DFT results

DFT (PBEsol) predicts that TiTaNbCo9 (P4mm) ((001) plane strained biaxially by +1.6%) (remark: doubtful) has a strain energy of 6.586 meV/atom. CHGNet 0.3.0 (machine-learned potential) predicts that chalcopyrite MgSiN2 (I-42d) (-1.2% biaxial strain in the (001) plane) has a strain energy of 1.488 meV/atom and a mean in-plane normal stress in the tension-positive convention of -1.787 GPa. PET-OMAD-S (machine-learned potential) predicts that wurtzite gallium mononitride ((0001) plane strained biaxially by +2%) has a strain energy of 11.19 meV/atom and a mean in-plane normal stress in the tension-positive convention of 7.544 GPa. PET-OMAD-S+D3(BJ) (machine-learned potential) predicts that MoCr2Si6 (C222) ((001) plane strained biaxially by -1.6%) has a strain energy of 8.874 meV/atom and a mean in-plane normal stress in the tension-positive convention of -7.841 GPa. PET-OMAD-S (machine-learned potential) predicts that alpha-molybdenum monoboride ((100) in-plane biaxial strain of +3%, no out-of-plane cell relaxation) has a strain energy of 34.94 meV/atom and a mean in-plane normal stress in the tension-positive convention of 17.08 GPa. r2SCAN+D4 predicts that In2Ga2SSe3 (P3m1) (uniaxial ε_[11-20] = -3%, ε⊥ = 0) (remark: doubtful: it includes the strain energy of another functional's geometry) has a strain energy of 6.559 meV/atom. DFT (r2SCAN) predicts that Cu2GaInSe4 (I-4) ((001) in-plane biaxial strain of +2.4%, no out-of-plane cell relaxation) (remark: doubtful: it includes the strain energy of another functional's geometry) has a strain energy of 3.244 meV/atom. DFT-LDA gives Se5Te (C2) ((010) in-plane biaxial strain of +3%, no out-of-plane cell relaxation) a strain energy of 13.90 meV/atom and a mean in-plane normal stress in the tension-positive convention of 2.775 GPa.